Calculated properties

H2 adsorbed on Ni/Si-terminated NiSi(111) precovered with 1.9 ethylcyclopentadienyl groups per square nanometre (slab cell with a surface area of 1.54 nm²) was studied in optB88-vdW//rev-vdW-DF2 (remark: the same calculation in rev-vdW-DF2 missed its lab check on clean surfaces; the clean surface's cell may differ in width), where its change in E_ads with respect to the pristine surface (positive = less strongly bound) equals -0.03 eV.
Ir(hfac)(CO)2 adsorbed on Ir(111) precovered with 11.2 Al per nm² (1.61 nm² cell, hfac: hexafluoroacetylacetonate) was studied in r²SCAN+rVV10//rev-vdW-DF2 (remark: the same calculation in rev-vdW-DF2 missed its lab check on clean surfaces; the surface itself rearranges; it may split as it lands; the search may have missed a lower arrangement of the layer; it binds differently on the clean surface), where its change in E_ads with respect to the pristine surface (positive = less strongly bound) equals -2.88 eV.
Within optB88-vdW//rev-vdW-DF2, AlCl3 adsorbed on Al/Ir-terminated IrAl(110) precovered with 9.8 F per nm² (1.02 nm² cell) (remark: the same calculation in rev-vdW-DF2 missed its lab check on clean surfaces; the surface itself rearranges; the layer rearranges into a lower form than its reference; an adsorbed state may be short-lived; it may split as it lands; the layer has a lower arrangement that the search missed; the search may have missed a lower arrangement of the layer; may include a further rebuilding of the surface; it binds differently on the clean surface) is found to have a change in E_ads with respect to the pristine surface (positive = less strongly bound) of -0.26 eV.
Within r²SCAN+rVV10//rev-vdW-DF2, CH3CH2I adsorbed on Ru(0001) precovered with 2.9 tmm per nm² (1.02 nm² cell, tmm: trimethylenemethane) (remark: the same calculation in rev-vdW-DF2 missed its lab check on clean surfaces; it binds differently on the clean surface) is found to have a change in E_ads with respect to the pristine surface (positive = less strongly bound) of 1.24 eV.
Within optB88-vdW//rev-vdW-DF2, SiH3SiHSiH3 adsorbed on Co/Si-terminated CoSi(100) precovered with 2.6 acac per nm² (1.56 nm² cell, acac: acetylacetonate) (remark: the same calculation in rev-vdW-DF2 missed its lab check on clean surfaces; the clean surface's cell may differ in width) is found to have a change in E_ads with respect to the pristine surface (positive = less strongly bound) of 2.05 eV.
Al(CH3)3 adsorbed on Rh(111) precovered with 1.3 hfac per nm² (1.57 nm² cell, hfac: hexafluoroacetylacetonate) was studied in RPBE//rev-vdW-DF2 (remark: the same calculation in rev-vdW-DF2 missed its lab check on clean surfaces; an adsorbed state may be short-lived; the clean surface's cell may differ in width), where its change in E_ads with respect to the pristine surface (positive = less strongly bound) equals 0.07 eV.
SiH2I/Si-terminated Mo3Si(110) with an Cl precoverage of 8.9 nm⁻² (slab cell with a surface area of 1.35 nm²) was studied in optB88-vdW//rev-vdW-DF2 (remark: the same calculation in rev-vdW-DF2 missed its lab check on clean surfaces; the layer rearranges into a higher form than its reference, and a lower one may exist; an adsorbed state may be short-lived), where its change in E_ads with respect to the pristine surface (positive = less strongly bound) equals 1.82 eV.
AlH3(N(CH3)3) on the F-covered Mo(110) surface (10.7 F nm⁻²) (slab cell with a surface area of 1.12 nm²) was studied in RPBE//rev-vdW-DF2 (remark: the same calculation in rev-vdW-DF2 missed its lab check on clean surfaces; the layer rearranges into a higher form than its reference, and a lower one may exist; an adsorbed state may be short-lived; it may split as it lands; the layer has a lower arrangement that the search missed), where its change in E_ads with respect to the pristine surface (positive = less strongly bound) equals 0.32 eV.
Within rev-vdW-DF2, Si3H8 adsorbed on Si-terminated C54-TiSi2(111) precovered with 10.3 CH3 per nm² (1.36 nm² cell) (remark: this method missed its lab check on clean surfaces; the surface itself rearranges; it may split as it lands; an adsorbed state may be short-lived; the layer has a lower arrangement that the search missed; may include a further rebuilding of the surface; it binds differently on the clean surface) is found to have a change in E_ads with respect to the pristine surface (positive = less strongly bound) of 0.34 eV.
AlH(CH3)2 on Al/Ni-terminated NiAl(110) with preadsorbed Cp (2.4 nm⁻²) (slab cell with a surface area of 1.64 nm²) was studied in RPBE//rev-vdW-DF2 (remark: the same calculation in rev-vdW-DF2 missed its lab check on clean surfaces; the layer rearranges into a higher form than its reference, and a lower one may exist; the search may have missed a lower arrangement of the layer; the clean surface's cell may differ in width), where its change in E_ads with respect to the pristine surface (positive = less strongly bound) equals 0.49 eV.
Within rev-vdW-DF2, SiHCl3 adsorbed on Ni-terminated δ-Ni2Si(100) (axes b < a < c) precovered with 2.9 CH2CHCH2 per nm² (1.05 nm² cell) (remark: this method missed its lab check on clean surfaces; the layer rearranges into a higher form than its reference, and a lower one may exist; a pose with a barely broken bond is lower; an adsorbed state may be short-lived; it may split as it lands) is found to have a change in E_ads with respect to the pristine surface (positive = less strongly bound) of 0.90 eV.